Calculated properties

1. amorphous HfO2 with 6.7 OH/nm², reaction O-H* + MoCl5 → O-MoCl4* + HCl at a full inhibitor layer of acetylacetone (enol) (bound by Hacac + OH* → C5H7O2* + H2O; 3.3 per nm²), 1.19 nm² cell, gas at 10 Pa: transition-state theory on optB88-vdW//r2SCAN+rVV10 (remark: not checked against measurements; a product has no bond to the surface, and might desorb; a surface atom is drawn up, over an unknown barrier; from a constrained structure, not a true saddle; one patch of a glass that a learned potential made; with estimated vibrations) log10 of the reverse rate constant in s⁻¹ (400 °C) 2.9
2. W(110) (clean surface), reaction [C3H2N2]H* + MoCl5 → [C3H2N2]MoCl4* + HCl at a full inhibitor layer of imidazole (bound by imidazole → C3H3N2* + ½ H2; 6.1 per nm²), 1.48 nm² cell, gas at 10 Pa: transition-state theory on rev-vdW-DF2//r2SCAN+rVV10 (remark: not checked against measurements; each molecule is taken to wait as the bound ion; from a constrained structure, not a true saddle; with estimated vibrations) log10 of the reverse rate constant in s⁻¹ (400 °C) 5.1, log10 of the reaction probability per collision (400 °C) -2.5
3. clean TiN (100) facet, reaction MoCl5 → MoCl4* + Cl* at a full inhibitor layer of octylphosphonic acid (bound by OctPO3H2 → PC8H18O3* + ½ H2; 5.0 per nm²), 1.78 nm² cell, gas at 10 Pa: transition-state theory on optB88-vdW//r2SCAN+rVV10 (remark: not checked against measurements; a product has no bond to the surface, and might desorb; an unconfirmed saddle; with estimated vibrations) log10 of the reverse rate constant in s⁻¹ (400 °C) -0.6
4. Ru(0001) (clean surface), reaction C4H10N* + H2 → BuNH2 + H* at a full inhibitor layer of butylamine (bound by BuNH2 → C4H10N* + ½ H2; 2.5 per nm²), 1.57 nm² cell, gas at 10 Pa: transition-state theory on rev-vdW-DF2//r2SCAN+rVV10 (remark: r2SCAN+rVV10 missed its lab check on layers' densities and losses; a lower path may exist) log10 of the reverse rate constant in s⁻¹ (250 °C) 1.5, log10 of the reaction probability per collision (250 °C) -4.5
5. Cu(100) (clean surface), reaction Ru(EtCp)2 → C14H17Ru* + H* (by C-H scission; Ru(EtCp)2 = bis(ethylcyclopentadienyl)ruthenium) at a full inhibitor layer of (dimethylamino)trimethylsilane (bound by SiMe3(NMe2) → SiC5H14N* + ½ H2; 2.0 per nm²), less one molecule per cell,, 1.01 nm² cell, gas at 10 Pa: transition-state theory on r2SCAN+rVV10 (remark: not checked against measurements; with estimated vibrations) log10 of the reverse rate constant in s⁻¹ (250 °C) 4.9, log10 of the reaction probability per collision (250 °C) -3.7
6. bare Mo(110), reaction MoF6 → MoF4* + F* + F* at a full inhibitor layer of pyridine (bound by pyridine → C5H4N* + ½ H2; 4.6 per nm²), 1.54 nm² cell, gas at 10 Pa: transition-state theory on optB88-vdW//r2SCAN+rVV10 (remark: not checked against measurements; each molecule is taken to wait as the bound ion; from a constrained structure, not a true saddle; the inhibitors move aside, over an unknown barrier; the top may be a constrained point on the way into the layer; with estimated vibrations) log10 of the reverse rate constant in s⁻¹ (400 °C) 8.8